Calculated properties

Pu2Ni2In in P4/mbm
functional: DFT (PBEsol)
remark: not the ground state
DOS within ~0.4 eV of E_F: 2.732 states/eV per atom
spin polarization near E_F: 77.95 %
largest on-site spin moment: 4.642 μ_B